First-principles data

HSE06 hybrid DFT run on wurtzite GaN [P63mc], As on N's site next to interstitial N, net spin 0 μB at charge +3 and 1 μB at charge +2 (remark: it has rearranged away from the named sites; one charge is never the lowest (negative U); one vibration describes it poorly; such values missed their lab check) finished: Huang Rhys factor (charge +3, from the geometry of charge +2) = 58, effective phonon energy (charge +3, along the +3/+2 configuration coordinate) = 26 meV, effective phonon energy (charge +2, along the +3/+2 configuration coordinate) = 16 meV
DD-RSH-CAM run on HfZrO4 [P2_1, No. 4], hafnium-site palladium (Pd_Hf), alloy with ordered site occupancies finished: zero phonon line (electron capture at charge -1) = 3.80 eV, relaxation energy (electron capture at charge -1) = 1.52 eV, mean phonon energy (electron capture at charge -1) = 74 meV, lower bound on the Huang Rhys factor (electron capture at charge -1) = 20.6, classical barrier to nonradiative capture (electron capture at charge -1) = 0.85 eV, emission peak if radiative (electron capture at charge -1) = 2.28 eV
rev-vdW-DF2 run on reaction Ir(MeCp)(cod)* + O* → Ir(cod)* + cyclo[C(CH3)(O)CHCHCHCH]* on Ir(111) precovered with 7.4 O per nm², 1.61 nm² cell, cod: 1,5-cyclooctadiene (remark: this method missed its lab check on clean surfaces' barriers; includes a transfer of charge that depends on the cell, and is probably overstated; the barrier may be too high, as the path starts above the reactants' lowest state; the path may rise further; only an estimate, as no saddle converged) finished: activation barrier from the separately adsorbed reactants = 2.78 eV
r2SCAN on HSE06 geometries run on MgO, gallium–vacancy defect pair (Ga_Mg–Vac_Mg), charge +1, spin 1, about C2v symmetry, nucleus: Mg with 6 O at 2.06 to 2.14 Å, 2.14 Å from the atom with the most spin, mean of 4 alike (remark: the isotropic part lacks core polarization) finished: isotropic ²⁵Mg hyperfine coupling a = 1.02 MHz, axial ²⁵Mg hyperfine coupling b (A∥ = a + 2b) = -0.07 MHz
optB88-vdW//rev-vdW-DF2 run on MoBr4 on Si-terminated Mo3Si(110) with 17.7 preadsorbed Si atoms per nm², supercell area of 1.35 nm² (remark: the same calculation in rev-vdW-DF2 missed its lab check on clean surfaces; the surface itself rearranges; it may split as it lands; the search may have missed a lower arrangement of the layer) finished: change in adsorption energy from the clean surface (positive if weaker) = 0.73 eV
r2SCAN meta-GGA run on rutile SnO2 [P42/mnm], Au on Sn's site, in its lowest form at each charge (remark: the supercell may bias an open shell's anisotropy; not checked against measurements) finished: slope of the formation energy with tensile biaxial strain in the (001) plane (charge 0) = 50 meV/%, slope of the formation energy with tensile strain under uniaxial stress along [100] (charge 0) = 10 meV/%
LAK on r2SCAN geometries run on amorphous gallium zinc oxide with an atomic Ga:Zn ratio of 1:5, O atom (neighbours Ga at 1.86 Å (which has 3 O), Ga at 1.90 Å (4 O), Zn at 2.07 Å (5 O), Zn at 2.46 Å (5 O); 2.83 Å from the defect) at an O vacancy holding one H (charge 0; as H on metal; the missing O was bonded to 1 Ga and 2 Zn; nearest metals Zn at 1.6 Å, Ga at 1.9 Å, Zn at 1.9 Å, Zn at 3.1 Å and Zn at 3.5 Å) (remark: not checked against measurements; a learned potential made the glass; it may ionize in a larger cell; this form is never the stable one in HSE06) finished: isotropic ¹⁷O hyperfine coupling = -67.3 MHz, principal ¹⁷O hyperfine value (smallest in size) = -54.7 MHz, principal ¹⁷O hyperfine value (middle in size) = -54.7 MHz, principal ¹⁷O hyperfine value (largest in size) = -92.5 MHz
r2SCAN+rVV10 run on α-cristobalite SiO2(101) slab bearing 4.9 single silanols (≡Si-OH) per square nanometer of surface, band of the rock of CH3 bonded to N (mixed with the antisymmetric N-C stretch of CH3 bonded to N; the 2nd highest in wavenumber of 3 such; 8 modes per cell) at the reacting site after the step O-H* + Mo(NMe2)4 → O-Mo(NMe2)3* + HNMe2, 1.6 nm² surface cell (remark: such values missed their lab check in r2SCAN+rVV10; the product may have lower forms) finished: harmonic wavenumber of the band's lowest mode = 1046 cm-1, harmonic wavenumber of the band's highest mode = 1144 cm-1, harmonic wavenumber (as seen by a field normal to the surface) = 1061 cm-1, harmonic wavenumber (as seen by a field parallel to the surface) = 1069 cm-1
RPBE//rev-vdW-DF2 run on AlH(CH3)2 on CO-covered, Al-terminated RuAl(100) (CO coverage 11.2 nm⁻²), supercell area of 1.07 nm² (remark: the same calculation in rev-vdW-DF2 missed its lab check on clean surfaces; an adsorbed state may be short-lived) finished: adsorption energy (negative if bound) = 0.15 eV
r2SCAN meta-GGA run on Te substituting for Cu at the Σ9 (221)[1-10] symmetric tilt grain boundary in fcc Cu, one Te atom per 0.39 nm² of boundary, pulled along its normal at 0 K with the lateral lattice held, 80-site bicrystal 5.1 Å across at its narrowest with boundaries 12 Å apart, strain counted from the clean bicrystal's length, tension positive (remark: not fully relaxed; a rearranged structure's, as it has already given way in part) finished: normal stress (at 12% strain) = 7.7 GPa, normal stress (at 19.5% strain) = 6.5 GPa, normal stress (at 21% strain) = 7.0 GPa
RPBE//rev-vdW-DF2 run on reaction ScI3* + SiH3* → ScI2* + SiH3I* on Sc/Si-terminated ScSi(010) (axes c < a < b) (remark: this method puts whole depositions too far uphill; a pose with a barely broken bond is lower) finished: reaction energy (each species adsorbed separately) = 1.65 eV
optB86b-vdW on r2SCAN geometries run on Ru2Al3 [I4/mmm], dissolved Bi, rich limits set by the pure elements or spontaneous vacancies, ignoring other compounds (remark: the same calculation in r2SCAN missed its lab check; this route is in doubt) finished: equilibrium activation energy of diffusion by Ru vacancies, from its most stable site (Ru-rich) = 7.55 eV, equilibrium activation energy of diffusion by Al vacancies, from its most stable site (Ru-rich) = 2.78 eV, equilibrium activation energy of diffusion by Ru vacancies, from its most stable site (Al-rich) = 3.42 eV, equilibrium activation energy of diffusion by Al vacancies, from its most stable site (Al-rich) = 4.22 eV
rev-vdW-DF2 run on hydroxylated α-Al2O3(0001) slab bearing 15.3 bridging OH per square nanometer of surface, band of the C-C stretch of CH3 bonded to C (mixed with the rock of CH3 bonded to C; one mode per cell) at the reacting site after the step O-H* + Ru(EtCp)2 → O-Ru(EtCp)* + EtCpH, 1.4 nm² surface cell (remark: the product may have lower forms) finished: mean length of the stretching bonds = 1.529 Å
DD-RSH-CAM run on monoclinic Al7BN8 [Cm, No. 8], boron-site calcium (Ca_B), alloy with ordered site occupancies (remark: this method missed its lab check on levels) finished: emission width at 300 K (electron capture at charge 0) = 0.65 eV
RPBE//r2SCAN+rVV10 run on InP(110) slab, initially bare, with Br surface coverage of 4.1 atoms per square nanometre, removal of one surface atom as InBr(g), 1.47 nm² supercell (remark: not checked against measurements; a rebuilt layer, which a real surface needn't reach; an upper bound) finished: removal energy (at the easiest site found, with any ligands taken from the surface) = 1.72 eV
r2SCAN+rVV10 run on Ge(111)-Cl surface, reaction P(SiH3)3(g) + Cl* → P(SiH3)2* + SiH3Cl(g) (exchange with a surface group; the two bonds swap partners) at a surface Ge atom, 1.25 nm² supercell (remark: the saddle covers only part of the step) finished: P-Ge distance at the transition state (a bond that the reaction forms) = 2.42 Å, Si-Cl distance at the transition state (a bond that the reaction forms) = 2.27 Å, P-Si distance at the transition state (a bond that the reaction breaks) = 2.49 Å, Ge-Cl distance at the transition state (a bond that the reaction breaks) = 3.36 Å, lower bound on the transition state's imaginary frequency = 174 cm-1